Calculated properties

According to r2SCAN+rVV10, monoclinic ZrO₂, space group P21/c, doped with erbium (6.25% of cation sites) and containing 1.56% compensating oxygen vacancies (polar-phase (111) in-plane lattice, ε∥ = +2%, this phase in its lowest-energy epitaxial orientation, single quasirandom Zr₃₀Er₂O₆₃ supercell) has an average Z*_Born(Er) of 3.90 e, an average Z*_Born(Zr) of 5.28 e and an average Z*_Born(O) of -2.64 e.